| crystal | space group | case | theory | remark | result |
|---|---|---|---|---|---|
| bare GaN(10-10) | - | C atom (bonded to 3 H and Si; one of 3 alike) of intact adsorbed SiMe3(NMe2), coverage 1.01 per nm² | r2SCAN on r2SCAN+rVV10 geometries | at best metastable, as a reacted form is lower | Bader charge of C (ground state) -0.82 e; Bader charge of C (with the core hole, counting its charge) -1.43 e; adsorbate's gain of Bader electrons with the core hole (which overstates the charge transfer) 0.13; range of the initial-state C 1s shifts over the like atoms (highest less lowest) 0.36 eV |
| gas-phase protolysis Cu(hfac)(vtms) + N2H4 → Cu(NH2NH)(vtms) + Hhfac | - | Hhfac: hexafluoroacetylacetone (enol), hfac: hexafluoroacetylacetonate, vtms: vinyltrimethylsilane, SiC5H12 | ωB97X-D3(BJ) | - | Cu-N distance (new bond in the first product) 1.81 Å; Cu-N Mayer bond order (new bond in the first product) 0.95; Hirshfeld charge on the Cu in the first product 0.40 e; H-O distance (new bond in the second product) 0.99 Å; H-O Mayer bond order (new bond in the second product) 0.88 |
| α-cristobalite SiO₂(101) surface with 4.9 single silanol groups per nm² | - | band of the antisymmetric C-H stretch of CH3 bonded to N (the higher in wavenumber of 2 such; 2 modes per cell) at the reacting site before the step O-Hf(C5H5)(NMe2)(OH)* + H2O → O-Hf(C5H5)(OH)2* + HNMe2 (earlier: HfCp(NMe2)3 binds at O-H and loses NMe2 as HNMe2, then H2O replaces the grafted group's NMe2 with OH, releasing HNMe2), 1.6 nm² surface cell | PBEsol | not checked against measurements | infrared intensity (per cell, field normal to the surface) 0.7 km/mol |
| aqueous equilibrium [Pb(HO2)(H2O2)(OH)(H2O)] + HO2⁻ ⇌ [Pb(HO2)3]⁻ + 2 H2O | - | ligand, in any protonation state: peroxide | r2SCAN-D4/SMD//B3LYP-D4 with 12 explicit outer waters | the same calculation in ωB97M-V/SMD missed its lab check; the method's mean absolute error on like measurements is 2.9 log units | log10 of the binding constant at 25 °C 1.6 |
| antipolar Pbca phase of HfO₂ with La substituted on 12.5% of the cation sites and 3.12% of the O sites vacant for charge compensation | - | epitaxially strained to the (111) plane of the polar phase at 0% biaxial strain, in its own lowest-energy orientation, single Hf₂₈La₄O₆₂ SQS | HSE06 on r2SCAN+rVV10 geometries | not checked against measurements | highest filled level relative to the polar Pca21 film's (aligned at the anions) -0.16 eV; lowest empty level relative to the polar Pca21 film's (aligned at the anions) -0.32 eV |
| IrAl | Pm3̄m | vacancy-mediated migration of Ru, on the Ir sublattice, in a pair with one Ir vacancy | r2SCAN | not checked against measurements; the ideal crystal is unstable in this method | solute-vacancy binding energy (positive if they attract) -0.10 eV |
| initially bare hexagonal La2O3(0001), after adsorbing 3.3 HF per nm² | - | removal of one surface atom as H2O(g), 1.20 nm² cell | r2SCAN+rVV10 | not checked against measurements; a rebuilt layer, which a real surface needn't reach; an upper bound | removal energy (at the easiest site found, with any ligands taken from the surface) 2.55 eV |
| alpha-aluminium oxide | - | Au interstitial, charge 0, spin 1/2, about C1 symmetry, nucleus: O with 3 Al at 1.82 to 1.95 Å and 1 Au at 2.23 Å, 2.23 Å from the atom with the most spin | PBEsol on HSE06 geometries | this charge is never the stable one | isotropic ¹⁷O hyperfine coupling a -89.1 MHz; axial ¹⁷O hyperfine coupling b (A∥ = a + 2b) -23.0 MHz; quadrupole coupling eQVzz/h of ¹⁷O 1.69 MHz; net spin on the atom (in its Voronoi cell) 0.139 electrons |
| bare (1̄11) surface of monoclinic ZrO₂ | - | surface Zr atom (bonded to 6 O, and to C and F of the adsorbate; 1.3 Å below the adsorbate-free surface's top heavy atom) beside intact adsorbed hexafluorobutadiene, coverage = 0.75/nm2 | HSE06 ΔSCF on r2SCAN+rVV10 geometries | its lab check passed, but had no case like this; at best metastable, as a reacted form is lower; less sure for a transition metal in a compound | core-level Zr 3d5/2 binding-energy shift (relative to the substrate's own line) -0.29 eV |
| non-crystalline GeS₂ | - | one Ne atom | r2SCAN on r2SCAN+rVV10 geometries | not checked against measurements; a learned potential made the glass; in some cells a lower site may be missing | solution energy at the lowest site (from the free gas, negative if bound, median over 5 cells) -0.04 eV |
| bare Cu(100) | - | ordered monolayer of the amine C6H7N (R-NH2 → RNH2*, R = phenyl), 3.94 molecules per nm², 2 per cell | BEEF-vdW on rev-vdW-DF2 geometries | not checked against measurements; not every molecule is bonded to the surface | reaction energy per molecule (from the uncoated surface and the gas, negative if favourable) -0.61 eV |
| gas-phase dissociation ScH(NEtMe)2 → ScH(NEtMe) + NEtMe | - | - | ωB97M-V//ωB97X-D3(BJ) | not checked against measurements | bond dissociation energy at 0 K 3.76 eV |
| near-interface V_Si-2H complex at SiO₂ on Si₀.₇₅Ge₀.₂₅(001) coherently strained to Si | - | Si₀.₇₅Ge₀.₂₅ side of interface 1, d = 0.9 Å | HISS | one site in one model; one charge is only metastable; includes a wider rearrangement of the stack; the same calculation in HSE06 missed its lab check | transition level above valence band of Si0.75Ge0.25 (+1/0) -1.27 eV |
| 3C-carborundum | - | complex of a C antisite on the Si site and a H interstitial, 3C polytype, charge +1, C3v symmetry, local vibrational mode: the highest of 4, mainly a stretch of C-H | r2SCAN | the neighbours' giving way would lower it by roughly 2% | anharmonic fundamental wavenumber (along this mode alone) 2803 cm-1; anharmonic first-overtone wavenumber 5453 cm-1; anharmonic fundamental wavenumber (with D in place of H) 2083 cm-1; anharmonic H/D wavenumber ratio 1.346; anharmonic change of the wavenumber (from the harmonic one) -5.6 % |
| wurtzite AlN with Zn on 16.7% of the cation sites and Zr on 16.7% of the cation sites | - | (0001) film at -1% biaxial strain, one quasi-random Al32Zn8Zr8N48 cell, uniform polarization reversal through the layered hexagonal structure | PBEsol | not checked against measurements | switching barrier 340.2 meV per formula unit; energy of the reversed state relative to the start, with the dopants left in place -7.9 meV per formula unit; spontaneous polarization (half the charge switched along c) 123.8 μC/cm² |
| CoSi₂(110), Co/Si-terminated: cyclo[C(CH₂CH₃)(SiH₂)CHCHCHCH]* → cyclo[C(CH₂CH₃)(SiH)CHCHCHCH]* + H* | - | - | r2SCAN+rVV10//rev-vdW-DF2 | not checked against measurements | reaction energy (each species adsorbed separately) 0.04 eV |
| non-crystalline La₂Hf₂O₇ | - | reaction Hf-O + HF → Hf-F + H-O of one molecule with one Hf-O bond, attack on Hf with 6 O ligands, at one bond of length 2.03 Å selected for a low TS, leaving O attached to 1 Hf and 3 La at 87°, 95° and 96° relative to the bond | r2SCAN+rVV10 | a learned potential made the glass; other bonds change too; the molecule falls apart with no barrier; the attacked bond doesn't fully break; the energy may include a settling of the glass | zero-point correction to the reaction energy (from the free gas and the empty glass) 0.11 eV |
| reaction Ru(MeCp)2* → Ru(MeCp)* + (MeCp)* on Ru(0001) precovered with 7.5 O per nm² | - | supercell area of 1.59 nm² | RPBE//rev-vdW-DF2 | DFT didn't follow the whole path | energy of the transition state relative to the gas-phase reactant 2.55 eV |
| Mg-doped GaAlAs₂ (P-4m2, 6.25% of Ga sites substituted, 6.8×10²⁰ cm⁻³) | - | periodically doped ordered alloy, neutral impurities, r2SCAN cell parameters from before doping | r2SCAN | not checked against measurements | mean linear lattice strain if the cell were freed 0.158 %; lattice strain along c if the cell were freed 0.187 %; lattice strain perpendicular to c if the cell were freed 0.143 %; linear lattice strain per dopant density 2.31 Å³; calculated change in the band gap from the dopants' lattice strain alone -0.016 eV |
| (Ba, Nb) co-doped monoclinic Hf₀.₅Zr₀.₅O₂ (P21/c) with 6.25% Ba and 12.5% Nb on the cation sites | - | fully relaxed, single Hf₁₃Zr₁₃Nb₄Ba₂O₆₄ SQS | r2SCAN | not checked against measurements; the monoclinic phase is strongly distorted | energy relative to the polar Pca21 phase -65.2 meV per formula unit |
| amorphous oxide with a metal composition of In:Ga:Zn = 1:3:2 | - | O atom (bonded to 1 In, 1 Ga and 2 Zn; 2.78 Å from the defect) at an O vacancy (charge +2; the missing O was bonded to 2 Ga and 1 Zn; nearest metals Ga at 1.9 Å, Zn at 2.1 Å, Ga at 2.6 Å, Ga at 3.2 Å and Zn at 3.3 Å) | HSE06 on r2SCAN geometries | such values missed their lab check; a learned potential made the glass | quadrupole coupling C_Q of ¹⁷O -4.30 MHz |
| IrSi (iridium monosilicide) | Pnma | MnP-type, b < a < c, (001)[010] shear, all other stress components relaxed | r2SCAN | - | true shear stress (at 14% shear strain) 14.5 GPa; true shear stress (at 17.5% shear strain) 13.9 GPa |
| bare anatase TiO2(101) | - | reaction H2O → OH* + H* (dissociative adsorption), 1.16 nm² cell | rev-vdW-DF2//r2SCAN+rVV10 | not checked against measurements | adsorption energy before reaction (negative if bound) -0.92 eV; reaction energy (from the separated reactants to the product) -0.52 eV; reaction energy (from the separated reactants to the product, at the best site found) -0.55 eV |
| O vacancy in the vicinity of the a-Al₂O₃/a-HfO₂ interface | - | a-Al₂O₃ side of interface 1, d = 1.9 Å | r2SCAN | one site in one model; a lower structure may be missing; the same calculation in HSE06 missed its lab check | transition level above valence band of amorphous HfO2 (+2/0) 3.12 eV |